Simulation summary

We ran r²SCAN + SOC on Hf2Gd2O7 in C2/m, monoclinic and found that its magnetocrystalline anisotropy K is 0.088 MJ/m³ and its magnetocrystalline energy is 0.050 meV per magnetic atom.
We ran r²SCAN + SOC on RuFeSrAs2 in I-4m2, tetragonal and found that its magnetocrystalline anisotropy K is 0.40 MJ/m³ and its magnetocrystalline energy is 0.25 meV per magnetic atom.
When K2VF5·H2O in C2/c, monoclinic is calculated with r²SCAN + SOC, the magnetocrystalline anisotropy K is 0.019 MJ/m³ and the magnetocrystalline energy is 0.018 meV per magnetic atom.
When Zn2Rh4NiGe in P4/mmm, tetragonal is calculated with r²SCAN + SOC, the magnetocrystalline anisotropy K is -0.94 MJ/m³ and the magnetocrystalline energy is -0.62 meV per magnetic atom.
When Cm2SeF4 in R-3m is calculated with r²SCAN + SOC, the magnetocrystalline anisotropy K is -6.95 MJ/m³ and the magnetocrystalline energy is -2.4 meV per magnetic atom.
When MnW2VB4 in Pmm2, orthorhombic is calculated with r²SCAN + SOC, the magnetocrystalline anisotropy K is 1.34 MJ/m³, the magnetocrystalline energy is 0.64 meV per magnetic atom and the magnetocrystalline anisotropy field μ₀H_A is 8.3 T.
When Fe4Ga in I4/m is calculated with r²SCAN + SOC, the magnetocrystalline anisotropy K is -0.73 MJ/m³ and the magnetocrystalline energy is -0.069 meV per magnetic atom.
When AlZnRh4Fe2 in P4/mmm, tetragonal is calculated with r²SCAN + SOC, the magnetocrystalline anisotropy K is -0.058 MJ/m³ and the magnetocrystalline energy is -0.019 meV per magnetic atom.
When LaMnNi4 in P-6m2 is calculated with r²SCAN + SOC, the magnetocrystalline anisotropy K is -0.031 MJ/m³ and the magnetocrystalline energy is -0.017 meV per magnetic atom.
When CrAu5 in Cmmm is calculated with r²SCAN + SOC, the magnetocrystalline anisotropy K is 0.92 MJ/m³ and the magnetocrystalline energy is 0.59 meV per magnetic atom.
We ran r²SCAN + SOC on Rh3Mn2Si in Cmmm, orthorhombic and found that its magnetocrystalline anisotropy K is 0.22 MJ/m³, its magnetocrystalline energy is 0.055 meV per magnetic atom and its magnetocrystalline anisotropy field μ₀H_A is 0.41 T.
We ran r²SCAN + SOC on Ti3Te2Se2 in C2/m, monoclinic and found that its magnetocrystalline anisotropy K is 0.29 MJ/m³ and its magnetocrystalline energy is 0.093 meV per magnetic atom.
We ran r²SCAN + SOC on TiNbMnRh in P4mm and found that its magnetocrystalline anisotropy K is 0.029 MJ/m³ and its magnetocrystalline energy is 0.011 meV per magnetic atom.
We ran r²SCAN + SOC on FeMg2Sc6 in Amm2, orthorhombic and found that its magnetocrystalline anisotropy K is 0.044 MJ/m³ and its magnetocrystalline energy is 0.057 meV per magnetic atom.
When Fe7Mn in I4/mmm, tetragonal is calculated with r²SCAN + SOC, the magnetocrystalline anisotropy K is 0.20 MJ/m³ and the magnetocrystalline anisotropy field μ₀H_A is 0.19 T.
When Rh2Mn4As3 in Amm2, orthorhombic is calculated with r²SCAN + SOC, the magnetocrystalline anisotropy K is 0.35 MJ/m³, the magnetocrystalline energy is 0.075 meV per magnetic atom, the magnetocrystalline anisotropy field μ₀H_A is 1.2 T, the dimensionless magnetic hardness (κ) is 0.91 and the theoretical (BH)_max is 106 kJ/m³.
When AlNi14Sb in P4/mmm, tetragonal is calculated with r²SCAN + SOC, the magnetocrystalline anisotropy K is 0.14 MJ/m³ and the magnetocrystalline energy is 0.013 meV per magnetic atom.
We ran r²SCAN + SOC on Zn4Cr in I4/m, tetragonal and found that its magnetocrystalline anisotropy K is 0.076 MJ/m³ and its magnetocrystalline energy is 0.034 meV per magnetic atom.
We ran r²SCAN + SOC on Co9Fe2Y in P4/mbm, tetragonal and found that its magnetocrystalline anisotropy K is -0.70 MJ/m³ and its magnetocrystalline energy is -0.059 meV per magnetic atom.
We ran r²SCAN + SOC on AuPtNi2 in P4/mmm, tetragonal and found that its magnetocrystalline anisotropy K is 2.52 MJ/m³, its magnetocrystalline energy is 0.43 meV per magnetic atom, its magnetocrystalline anisotropy field μ₀H_A is 15 T, its dimensionless magnetic hardness (κ) is 4.22 and its theoretical (BH)_max is 35 kJ/m³.
We ran r²SCAN + SOC on FeHf in Pm-3m, cubic and found that its magnetocrystalline anisotropy K is 1.29 MJ/m³ and its magnetocrystalline energy is 0.25 meV per magnetic atom.
When VZrAs in I4/mmm, tetragonal is calculated with r²SCAN + SOC, the magnetocrystalline anisotropy K is 0.22 MJ/m³ and the magnetocrystalline energy is 0.068 meV per magnetic atom.
We ran r²SCAN + SOC on Ni3Ga in P63/mmc and found that its magnetocrystalline anisotropy K is 0.35 MJ/m³ and its magnetocrystalline energy is 0.032 meV per magnetic atom.
When Al2Co15Ce2 in R-3m, rhombohedral is calculated with r²SCAN + SOC, the magnetocrystalline anisotropy K is 0.86 MJ/m³, the magnetocrystalline energy is 0.078 meV per magnetic atom, the magnetocrystalline anisotropy field μ₀H_A is 2.1 T, the dimensionless magnetic hardness (κ) is 1.01 and the theoretical (BH)_max is 210 kJ/m³.